Computed values

[r2SCAN meta-GGA] Cs2HgF4 (space group I4/mmm, tetragonal), oxygen on the fluorine site (O_{F}) (next to 1 Hg), at a (001) biaxial strain of -1.5% (ordered structure's axes), site fraction 1/20 (remark: doubtful: it includes the strain energy of another functional's geometry): substitution energy = 4.03 eV
[DFT (PBEsol)] CuPt-ordered InGaAs2 (space group R3m), Pb substituting for In, 1 in 7 (remark: doubtful): substitution energy = 1.24 eV
[PBE+D3(BJ)] Cd2SnGeO6 (space group R3, rhombohedral), indium on the germanium site (In_{Ge}), 1/4 substitution (remark: doubtful: it includes the strain energy of another functional's geometry): substitution energy = 1.77 eV
[DFT (PBEsol)] FeAs2 (space group Pnnm), Mn substituting for Fe, 1 in 8: substitution energy = 0.36 eV